AlB6Mg2 (R-3m) by HSE06 -> calculated band gap 0.00 eV
CaCu2In (P4/mmm) by vdW-DF-cx -> frequency of the lowest Γ-point optical mode (negative values denote imaginary frequencies) 17.71 cm^-1